First-principles data

Crystal; Space group; Method; Remark; Mixing energy relative to KVCl₆ and KVBr₆ in the F4̄3m structure [meV atom⁻¹]
Br₄Cl₂KV; #119; SCAN; doubtful: it includes the strain energy of another functional's geometry; -7.030